{"compound": "alpha-quartz O2Si", "space_group": "P3221", "system": "Mg_Si–P_Si, charge 0, spin 1/2, about C1 symmetry, nucleus: O with 2 Si at 1.60 to 1.62 Å, 2.57 Å from the atom with the most spin", "method": "r2SCAN on HSE06 geometries", "remark": "HSE06, which gave the structure, may spread the hole too far; in a test radical the isotropic part was over 25% off the all-electron value", "isotropic ¹⁷O hyperfine coupling a [MHz]": -4.87, "axial ¹⁷O hyperfine coupling b (A∥ = a + 2b) [MHz]": -10.6}
{"compound": "monoclinic HfO2", "system": "Co_Hf, charge +1, spin 1, about C1 symmetry, nucleus: O with 3 Hf at 2.04 to 2.17 Å, 4.01 Å from the atom with the most spin", "method": "DFT-HSE06", "remark": "a lower, rearranged state exists; the ground state is unsure", "isotropic ¹⁷O hyperfine coupling a [MHz]": -3.99, "axial ¹⁷O hyperfine coupling b (A∥ = a + 2b) [MHz]": -3.45, "quadrupole coupling eQVzz/h of ¹⁷O [MHz]": 1.24, "field-gradient asymmetry η": 0.75, "net spin on the atom (in its Voronoi cell) [electrons]": 0.037, "net s spin on the atom (in its PAW sphere) [electrons]": 0.001}